Computed values

When GeAs$_{2}$Te$_{4}$ (R$\bar{3}$m, no. 166) is calculated with MGGAC, the theoretical widest gap near the Fermi level is 0.394 eV and the theoretical gap between filled and empty levels is 0.394 eV.
When InSiTe3 (C2/m) is calculated with rVV10 (remark: doubtful: the gap is so narrow that the bands may be inverted), the hole mass (harmonic mean over directions) is 0.399 m_e.
We ran BEEF-vdW on In$_{5}$GaAs$_{2}$Sb$_{4}$ (C2, no. 5) and found that its theoretical band gap is 0.00 eV.
We ran DFT-PBEsol on a slab model of the (10$\bar{1}$0) surface of MgAl$_{2}$B$_{6}$ (~14 Å slab cut parallel to {11-20} of the hexagonal parent structure, with Ga occupying the outermost Al sites) and found that its work function is 4.85 eV.
When RuIr8 (I4/mmm) is calculated with DFT-PBEsol, the density of states within about 0.2 eV of the Fermi level is 0.829 states/eV per atom, the shear modulus (Hill average) is 248.7 GPa, the Young's modulus (Hill average) is 613.8 GPa, the elastic constant C11 is 742.2 GPa, the elastic constant C12 is 157.8 GPa and the elastic constant C13 is 254.2 GPa.
We ran DFT-PBEsol on Ca2Ni (Cmcm) and found that its volume is 27.0 Å³/atom.
When LaPd$_{4}$Zn$_{7}$Ga (Cm, no. 8) (distant dopant pair) is calculated with hybrid DFT (HSE06) (remark: doubtful: it includes the strain energy of another functional's geometry), the interaction energy of the pair (negative for attraction) is -0.013 eV.
We ran PBEsol+D3(BJ) on a neutral In-on-As antisite defect (site 3 of 5) in ordered In$_{0.875}$Al$_{0.125}$As$_{0.625}$Sb$_{0.375}$ (Pm, no. 6) (simulation box of 32 atoms) (remark: doubtful) and found that its net spin moment of the cell is 0.295 μB and its largest spin moment on one atom is 0.074 μB.
We ran DFT (r2SCAN) on LiOsCl$_{6}$ (C2/m, no. 12) and found that its largest spin moment on one atom is 1.748 μB.
When TiRh$_{8}$ (I4/mmm, no. 139) is calculated with DFT (r2SCAN), the formation energy is -0.28 eV/atom.
When thallium metaphosphate (P2$_{1}$/c, no. 14) is calculated with DFT-PBEsol, the volume is 16.3 Å³/atom.
We ran DFT-PBEsol on Si substituting for Ge in Fe6BGe2 (P-62m) (1 in 6) and found that its density of states within about 0.4 eV of the Fermi level is 0.678 states/eV per atom, its spin polarisation near the Fermi level is -44.23 %, its net spin moment of the cell is 37.08 μB and its largest spin moment on one atom is 2.249 μB.
When a slab model of the (10$\bar{1}$1) surface of Sr$_{4}$In$_{2}$Ga (≈14-Å-thick layer with the outermost Sr substituted by Ca, indices in the ordered crystal's lattice basis) is calculated with DFT (r2SCAN), the density of states within about 0.2 eV of the Fermi level is 0.941 states/eV per atom.
When a Cd dopant on an In site in Sc$_{4}$InAlN$_{6}$ (P3m1, no. 156) (1/4 substitution) is calculated with hybrid DFT (HSE06), the theoretical widest gap near the Fermi level is 1.520 eV and the theoretical gap between filled and empty levels is 0.000 eV.
We ran HSEsol on Zr$_{4}$Rh$_{3}$Co (Pm, no. 6) and found that its theoretical band gap is 0.00 eV.
When Mg$_{3}$Y$_{3}$Cu$_{2}$Ga (P$\bar{6}$2m, no. 189) is calculated with HISS, the theoretical band gap is 0.00 eV.
We ran HISS on LaPtAlSi$_{2}$ (100) (I4mm, no. 107) (13.0 Å slab) and found that its density of states within about 0.2 eV of the Fermi level is 0.216 states/eV per atom.
We ran hybrid DFT (HSE06) on a Ca dopant on a Sr site (18-fold site) in Sr$_{5}$InAl$_{8}$ (R$\bar{3}$m, no. 166) (1/20 substitution) and found that its density of states within about 0.4 eV of the Fermi level is 0.368 states/eV per atom.
We ran B1WC on an Y dopant on a Ba site in BaLaF$_{5}$ (C2/c, no. 15) (1/6 substitution) and found that its theoretical widest gap near the Fermi level is 7.786 eV, its net spin moment of the cell is 1 μB and its largest spin moment on one atom is 0.137 μB.
When the (001) surface of Au6Ag2In (C2/m) (8.2 Å film) is calculated with DFT-PBEsol (remark: doubtful), the work function is 5.04 eV.
Experimentally, undoped TiO2 (rutile, P42/mnm) has a band gap of 3.0 eV. We ran hybrid DFT (HSE06) on Pt substituting for Ti in rutile TiO2 (P42/mnm) (1 in 8) and found that its theoretical widest gap near the Fermi level is 2.568 eV and its theoretical gap between filled and empty levels is 2.568 eV.
When a Ru dopant on a Fe site in YFe$_{2}$Ge$_{2}$ (I4/mmm, no. 139) (1/10 substitution) is calculated with DFT (r2SCAN) (remark: doubtful: it includes the strain energy of another functional's geometry), the substitution energy is -0.59 eV.
When Pd$_{2}$AuCu$_{3}$ (110) (P4/mmm, no. 123) (8.6 Å slab) is calculated with EAM (force field), the surface energy is 1.37 J/m2.
When MnFe$_{8}$ (I4/mmm, no. 139) is calculated with PET-OMat-S (machine-learned potential), the shear modulus (Hill average) is 81.77 GPa, the Young's modulus (Hill average) is 207.0 GPa, the elastic constant C11 is 224.8 GPa, the elastic constant C12 is 110.5 GPa, the elastic constant C13 is 109.0 GPa and the elastic constant C33 is 220.8 GPa.